Within hybrid DFT (HSE06), Tc on Si's site in 4H-SiC [P63mc] (4H polytype, charge +1, spin 1, on the quasi-cubic site of Si, about C3v symmetry) is found to have a total spin-up minus spin-down population of the C atoms of 0.17 electrons, a total spin-up minus spin-down population of the Si atoms of 0.26 electrons and a total spin-up minus spin-down population of the Tc atoms of 1.57 electrons.